Within vdW-DF2, the (101) face of Ba3In2O6 [I4/mmm] (12.4 Å film) is found to have an EA of 3.5 eV.